Calculated properties

Within LDA, Mg_Li in tetragonal NiCu2Li [P4/mmm] (1/8 substitution) is found to have a density of states within about 0.4 eV of the Fermi energy of 0.430 states/eV per atom.
Within PBEsol, V_Ni^0 (next to 4 Fe, 4 Ni and 4 Pd) in tetragonal MnFePd3Ni3 [P-4m2] (32-atom host supercell) is found to have a density of states within about 0.4 eV of the Fermi energy of 0.769 states/eV per atom, a spin polarization near the Fermi level of -30.74 % and a maximum local spin moment of 3.682 μB.
Within LAK, ZrPtSe3Te [P3m1] is found to have a density of states within about 0.4 eV of the Fermi energy of 0.186 states/eV per atom.
C_N (next to 4 Hf and 2 Ti) in tetragonal HfTiN2 [P4/mmm] (biaxial ε∥ = +2% on (001), doping level 1/16) was studied in PBE, where its density of states within about 0.4 eV of the Fermi energy equals 0.408 states/eV per atom.